Computed values

[harmonic transition-state theory on optB88-vdW//rev-vdW-DF2] the reaction RuO(cymene)* → RuO* + cymene* on Ru(0001), cymene: p-cymene (remark: the same calculation in rev-vdW-DF2 missed its lab check on barriers; only an estimate, as no saddle converged): log10 of the forward rate constant in s⁻¹ at 200 °C = 0.0, log10 of the forward rate constant in s⁻¹ at 300 °C = 2.4, log10 of the forward rate constant in s⁻¹ at 400 °C = 4.0, base-10 logarithm of the per-site reverse rate constant in s⁻¹ at 300 °C and unit coverages = 0.2
[harmonic transition-state theory on RPBE//rev-vdW-DF2] reaction Al(Cp)* → Al* + (Cp)* on Al-terminated θ-CuAl2(001) (remark: no saddle was found on the path): log10 of the forward rate constant in s⁻¹ at 200 °C = 2.2, log10 of the forward rate constant in s⁻¹ at 300 °C = 3.9, log10 of the forward rate constant in s⁻¹ at 400 °C = 5.2, base-10 logarithm of the per-site reverse rate constant in s⁻¹ at 300 °C and unit coverages = 3.4, common logarithm of the reaction probability per molecule striking the surface from the gas at 300 °C = -5.0
[harmonic transition-state theory on optB88-vdW//rev-vdW-DF2] SiCl3N(CH3)2* dissociation to N(CH3)2* + SiCl3* on TaSi2(10-12)-Si (remark: the same calculation in rev-vdW-DF2 missed its lab check on barriers): log10 of the forward rate constant in s⁻¹ at 200 °C = -0.8, log10 of the forward rate constant in s⁻¹ at 300 °C = 1.5, log10 of the forward rate constant in s⁻¹ at 400 °C = 3.1, base-10 logarithm of the per-site reverse rate constant in s⁻¹ at 300 °C and unit coverages = -4.7, common logarithm of the reaction probability per molecule striking the surface from the gas at 300 °C = -9.3
[harmonic transition-state theory on optB88-vdW//rev-vdW-DF2] *MoOI → *MoI + *O on t-MoSi2(112) (tetragonal phase, Si-terminated) (remark: the same calculation in rev-vdW-DF2 missed its lab check on barriers): log10 of the forward rate constant in s⁻¹ at 200 °C = 2.7, log10 of the forward rate constant in s⁻¹ at 300 °C = 4.5, log10 of the forward rate constant in s⁻¹ at 400 °C = 5.7, base-10 logarithm of the per-site reverse rate constant in s⁻¹ at 300 °C and unit coverages = 4.3
[harmonic transition-state theory on optB88-vdW//rev-vdW-DF2] HCOO* → HCO* + O* on Rh(211) (remark: the same calculation in rev-vdW-DF2 missed its lab check on barriers): log10 of the forward rate constant in s⁻¹ at 200 °C = -2.4, log10 of the forward rate constant in s⁻¹ at 300 °C = 0.2, log10 of the forward rate constant in s⁻¹ at 400 °C = 2.0, base-10 logarithm of the per-site reverse rate constant in s⁻¹ at 300 °C and unit coverages = 4.5
[harmonic transition-state theory on optB88-vdW//rev-vdW-DF2] surface reaction C2H5_ads → CH3_ads + CH2_ads at the Al/Ir-terminated (110) surface of IrAl (remark: the same calculation in rev-vdW-DF2 missed its lab check on barriers): log10 of the forward rate constant in s⁻¹ at 200 °C = -4.6, log10 of the forward rate constant in s⁻¹ at 300 °C = -1.6, log10 of the forward rate constant in s⁻¹ at 400 °C = 0.5, base-10 logarithm of the per-site reverse rate constant in s⁻¹ at 300 °C and unit coverages = 1.3
[harmonic transition-state theory on RPBE//rev-vdW-DF2] dissociation of adsorbed MoO2F into adsorbed MoO2 and F on O-precovered Mo(110) (10.7 O atoms per nm²), surface cell area 1.12 nm² (remark: the layer rearranges into a higher form than its reference, and a lower one may exist; the layer has a lower arrangement that the search missed; the barrier may be too high, as the path starts above the reactants' lowest state; the surface itself rearranges): log10 of the forward rate constant in s⁻¹ at 200 °C = -15.1, log10 of the forward rate constant in s⁻¹ at 300 °C = -10.3, log10 of the forward rate constant in s⁻¹ at 400 °C = -7.0, base-10 logarithm of the per-site reverse rate constant in s⁻¹ at 300 °C and unit coverages = -1.7
[harmonic transition-state theory on rev-vdW-DF2] surface reaction CHNH_ads → CH_ads + NH_ads over W(110) (remark: this method missed its lab check on barriers): log10 of the forward rate constant in s⁻¹ at 200 °C = 8.0, log10 of the forward rate constant in s⁻¹ at 300 °C = 8.9, log10 of the forward rate constant in s⁻¹ at 400 °C = 9.5, base-10 logarithm of the per-site reverse rate constant in s⁻¹ at 300 °C and unit coverages = -3.7
[harmonic transition-state theory on rev-vdW-DF2] SiI2_ads → SiI_ads + I_ads on silicon-terminated Mo3Si(110) (remark: this method missed its lab check on barriers; no saddle, and the path may rise further): log10 of the forward rate constant in s⁻¹ at 200 °C = 12.0, log10 of the forward rate constant in s⁻¹ at 300 °C = 12.0, log10 of the forward rate constant in s⁻¹ at 400 °C = 12.1, base-10 logarithm of the per-site reverse rate constant in s⁻¹ at 300 °C and unit coverages = 12.6, common logarithm of the reaction probability per molecule striking the surface from the gas at 300 °C = 0.0
[harmonic transition-state theory on optB88-vdW//rev-vdW-DF2] SiH3F_ads → SiH3_ads + F_ads on silicon-terminated NiSi2(111) (remark: the same calculation in rev-vdW-DF2 missed its lab check on barriers): log10 of the forward rate constant in s⁻¹ at 200 °C = 2.0, log10 of the forward rate constant in s⁻¹ at 300 °C = 3.7, log10 of the forward rate constant in s⁻¹ at 400 °C = 4.9, base-10 logarithm of the per-site reverse rate constant in s⁻¹ at 300 °C and unit coverages = -3.1, common logarithm of the reaction probability per molecule striking the surface from the gas at 300 °C = -8.8
[harmonic transition-state theory on r2SCAN+rVV10//rev-vdW-DF2] CH2CCHCC* → CHCCHCC* + H* on Al/Rh-terminated RhAl(110) (remark: the same calculation in rev-vdW-DF2 missed its lab check on barriers): log10 of the forward rate constant in s⁻¹ at 200 °C = 9.9, log10 of the forward rate constant in s⁻¹ at 300 °C = 10.6, log10 of the forward rate constant in s⁻¹ at 400 °C = 11.1, base-10 logarithm of the per-site reverse rate constant in s⁻¹ at 300 °C and unit coverages = 6.7
[harmonic transition-state theory on r2SCAN+rVV10//rev-vdW-DF2] CH2OH* → CH2* + OH* on Ni-terminated δ-Ni2Si(100) (lattice parameters b < a < c) (remark: the same calculation in rev-vdW-DF2 missed its lab check on barriers): log10 of the forward rate constant in s⁻¹ at 200 °C = 8.1, log10 of the forward rate constant in s⁻¹ at 300 °C = 9.0, log10 of the forward rate constant in s⁻¹ at 400 °C = 9.7, base-10 logarithm of the per-site reverse rate constant in s⁻¹ at 300 °C and unit coverages = 1.2
[harmonic transition-state theory on r2SCAN+rVV10//rev-vdW-DF2] *HCN → *CN + *H on t-WSi2(112) (tetragonal phase, Si-terminated) (remark: the same calculation in rev-vdW-DF2 missed its lab check on barriers; the surface itself rearranges): log10 of the forward rate constant in s⁻¹ at 200 °C = 0.4, log10 of the forward rate constant in s⁻¹ at 300 °C = 2.8, log10 of the forward rate constant in s⁻¹ at 400 °C = 4.4
[harmonic transition-state theory on RPBE//rev-vdW-DF2] dissociation of Al(N(CH₃)₂)Cl₂* into AlCl₂* and N(CH₃)₂* on Al-terminated RuAl(100): log10 of the forward rate constant in s⁻¹ at 200 °C = 1.7, log10 of the forward rate constant in s⁻¹ at 300 °C = 3.8, log10 of the forward rate constant in s⁻¹ at 400 °C = 5.3, base-10 logarithm of the per-site reverse rate constant in s⁻¹ at 300 °C and unit coverages = 10.8, common logarithm of the reaction probability per molecule striking the surface from the gas at 300 °C = -0.9
[harmonic transition-state theory on RPBE//rev-vdW-DF2] cleavage of iodine from surface-bound SiF3I, with SiF3 and I both staying adsorbed, on C54-TiSi2(111) terminated by silicon (remark: the reactant is unbound in this method, so this means little): log10 of the forward rate constant in s⁻¹ at 200 °C = 7.5, log10 of the forward rate constant in s⁻¹ at 300 °C = 8.4, log10 of the forward rate constant in s⁻¹ at 400 °C = 9.0
[harmonic transition-state theory on optB88-vdW//rev-vdW-DF2] CHCHCHC(ads) → CCHCHC(ads) + H(ads) on Al-terminated γ-TiAl(110) (remark: the same calculation in rev-vdW-DF2 missed its lab check on barriers): log10 of the forward rate constant in s⁻¹ at 200 °C = 7.7, log10 of the forward rate constant in s⁻¹ at 300 °C = 8.7, log10 of the forward rate constant in s⁻¹ at 400 °C = 9.4, base-10 logarithm of the per-site reverse rate constant in s⁻¹ at 300 °C and unit coverages = 4.7
[harmonic transition-state theory on r2SCAN+rVV10//rev-vdW-DF2] H loss from SiH3OC(CH3)(CHC(CH3)(O))* to give SiH2OC(CH3)(CHC(CH3)(O))* + H* on RhSi(011) (MnP-type, Si-terminated, axis convention b < a < c) (remark: the same calculation in rev-vdW-DF2 missed its lab check on barriers; a lower, chelated state may have been missed; the saddle is mainly another motion than the bond's breaking): log10 of the forward rate constant in s⁻¹ at 200 °C = 12.0, log10 of the forward rate constant in s⁻¹ at 300 °C = 12.1, log10 of the forward rate constant in s⁻¹ at 400 °C = 12.2
[harmonic transition-state theory on optB88-vdW//rev-vdW-DF2] the reaction H2O* → OH* + H* on N-terminated ε-TaN(10-11) (remark: the same calculation in rev-vdW-DF2 missed its lab check on barriers): log10 of the forward rate constant in s⁻¹ at 200 °C = 11.6, log10 of the forward rate constant in s⁻¹ at 300 °C = 11.7, log10 of the forward rate constant in s⁻¹ at 400 °C = 11.8, base-10 logarithm of the per-site reverse rate constant in s⁻¹ at 300 °C and unit coverages = -4.5, common logarithm of the reaction probability per molecule striking the surface from the gas at 300 °C = 0.0
[harmonic transition-state theory on RPBE//rev-vdW-DF2] cyclo[C(C)CCHCHCH]* → CCHCHCHCC* on Ir(211): log10 of the forward rate constant in s⁻¹ at 200 °C = -1.9, log10 of the forward rate constant in s⁻¹ at 300 °C = 0.8, log10 of the forward rate constant in s⁻¹ at 400 °C = 2.7, log10 kb(300 °C) in s⁻¹, backward reaction = 1.9
[harmonic transition-state theory on RPBE//rev-vdW-DF2] Al(CH3)3I_ads → Al(CH3)3_ads + I_ads on aluminum-terminated Al3Ti(110) (remark: only an estimate, as no saddle converged): log10 of the forward rate constant in s⁻¹ at 200 °C = 12.7, log10 of the forward rate constant in s⁻¹ at 300 °C = 12.8, log10 of the forward rate constant in s⁻¹ at 400 °C = 13.0, base-10 logarithm of the per-site reverse rate constant in s⁻¹ at 300 °C and unit coverages = 12.5
[harmonic transition-state theory on rev-vdW-DF2] CH3C(CH2)(CH3)NH2* → CH3C(CH2)2NH2* + H* on the Mo/N-terminated β-Mo2N(001) surface (remark: this method missed its lab check on barriers): log10 of the forward rate constant in s⁻¹ at 200 °C = 7.8, log10 of the forward rate constant in s⁻¹ at 300 °C = 8.6, log10 of the forward rate constant in s⁻¹ at 400 °C = 9.2, base-10 logarithm of the per-site reverse rate constant in s⁻¹ at 300 °C and unit coverages = 4.2
[harmonic transition-state theory on r2SCAN+rVV10//rev-vdW-DF2] AlH2(CH3)* → AlH(CH3)* + H* on Al/Sc-terminated Al3Sc(111) (remark: the same calculation in rev-vdW-DF2 missed its lab check on barriers): log10 of the forward rate constant in s⁻¹ at 200 °C = 13.0, log10 of the forward rate constant in s⁻¹ at 300 °C = 13.1, log10 of the forward rate constant in s⁻¹ at 400 °C = 13.0, base-10 logarithm of the per-site reverse rate constant in s⁻¹ at 300 °C and unit coverages = 10.0, common logarithm of the reaction probability per molecule striking the surface from the gas at 300 °C = 0.0
[harmonic transition-state theory on r2SCAN+rVV10//rev-vdW-DF2] the reaction CH2CO* + O* → CHCO* + OH* on Co(0001) (remark: the same calculation in rev-vdW-DF2 missed its lab check on barriers): log10 of the forward rate constant in s⁻¹ at 200 °C, per site at unit coverages = 4.2, log10 of the forward rate constant in s⁻¹ at 300 °C, per site at unit coverages = 5.8, log10 of the forward rate constant in s⁻¹ at 400 °C, per site at unit coverages = 7.0, base-10 logarithm of the per-site reverse rate constant in s⁻¹ at 300 °C and unit coverages = 1.1
[harmonic transition-state theory on optB88-vdW//rev-vdW-DF2] CHNH2* → CHNH* + H* on Ni/Si-terminated NiSi(111) (remark: the same calculation in rev-vdW-DF2 missed its lab check on barriers): log10 of the forward rate constant in s⁻¹ at 200 °C = 4.2, log10 of the forward rate constant in s⁻¹ at 300 °C = 5.8, log10 of the forward rate constant in s⁻¹ at 400 °C = 6.9, base-10 logarithm of the per-site reverse rate constant in s⁻¹ at 300 °C and unit coverages = 1.3
[harmonic transition-state theory on optB88-vdW//rev-vdW-DF2] dissociation of adsorbed SiH2Cl2 into adsorbed SiHCl2 and H on Co/Si-terminated CoSi(100) with 20.5 preadsorbed Co atoms per nm², surface cell area 1.17 nm² (remark: the same calculation in rev-vdW-DF2 missed its lab check on clean surfaces' barriers; it may split as it lands; the saddle is mainly another motion than the bond's breaking; further bonds break past the saddle): log10 of the forward rate constant in s⁻¹ at 200 °C = 11.8, log10 of the forward rate constant in s⁻¹ at 300 °C = 11.9, log10 of the forward rate constant in s⁻¹ at 400 °C = 11.9
[harmonic transition-state theory on rev-vdW-DF2] the reaction SiI* → I* + Si* on Si-terminated TiSi(210) (axes b < c < a) (remark: this method missed its lab check on barriers): log10 of the forward rate constant in s⁻¹ at 200 °C = 10.7, log10 of the forward rate constant in s⁻¹ at 300 °C = 11.0, log10 of the forward rate constant in s⁻¹ at 400 °C = 11.2, base-10 logarithm of the per-site reverse rate constant in s⁻¹ at 300 °C and unit coverages = 9.0
[harmonic transition-state theory on optB88-vdW//rev-vdW-DF2] TiNBr(a) → TiBr(a) + N(a) step on the TiN(100) slab with a terminating layer of N and Ti atoms (remark: the same calculation in rev-vdW-DF2 missed its lab check on barriers; the saddle has no imaginary mode on a rigid slab): log10 of the forward rate constant in s⁻¹ at 200 °C = -21.7, log10 of the forward rate constant in s⁻¹ at 300 °C = -15.8, log10 of the forward rate constant in s⁻¹ at 400 °C = -11.6, base-10 logarithm of the per-site reverse rate constant in s⁻¹ at 300 °C and unit coverages = 10.9
[harmonic transition-state theory on optB88-vdW//rev-vdW-DF2] AlBr2I_ads → AlBr2_ads + I_ads on aluminum-terminated Al3Ta(110) (remark: the same calculation in rev-vdW-DF2 missed its lab check on barriers): log10 of the forward rate constant in s⁻¹ at 200 °C = 9.0, log10 of the forward rate constant in s⁻¹ at 300 °C = 9.6, log10 of the forward rate constant in s⁻¹ at 400 °C = 10.0, base-10 logarithm of the per-site reverse rate constant in s⁻¹ at 300 °C and unit coverages = 11.6, common logarithm of the reaction probability per molecule striking the surface from the gas at 300 °C = 0.0
[harmonic transition-state theory on optB88-vdW//rev-vdW-DF2] elementary step CH3NH* → CH2NH* + H* on the Si-terminated (011) surface of PtSi (axes b < a < c) (remark: the same calculation in rev-vdW-DF2 missed its lab check on barriers): log10 of the forward rate constant in s⁻¹ at 200 °C = 3.3, log10 of the forward rate constant in s⁻¹ at 300 °C = 4.8, log10 of the forward rate constant in s⁻¹ at 400 °C = 5.8, base-10 logarithm of the per-site reverse rate constant in s⁻¹ at 300 °C and unit coverages = 5.8